First-principles data

crystal & space group & case & functional & remark & result \\
\hline
La$_{2}$Au$_{2}$Ga(100) surface & P4/mbm & film thickness 15.7 Å & DFT-PBEsol & - & near-Fermi-level density of states (DOS, window half-width ≈ 0.2 eV) 0.831 states/eV per atom \\
Sn$_{3}$PtS$_{7}$Te & R3m & - & DFT (LDA) & doubtful: it includes the strain energy of another functional's geometry & formation energy -0.44 eV/atom \\